Simulation summary

an O vacancy near the interface of orthorhombic HfO2(100) on amorphous SiO2, 0.6 Å into the amorphous SiO2 from interface 1, at a site bonded to 1 Hf + 1 Si by HSE (remark: one site in one model; a metastable level; this method missed its lab check) -> ε(+2/+1) − E_VBM (orthorhombic HfO2) 4.13 eV, E_CBM(orthorhombic HfO2) − ε(+2/+1) 1.90 eV, ε(+2/+1) − E_VBM, a-SiO2 4.68 eV, E_C − E_t (+2/+1, a-SiO2) 2.79 eV, ε(+1/0) − E_VBM (orthorhombic HfO2) 2.76 eV, E_CBM(orthorhombic HfO2) − ε(+1/0) 3.27 eV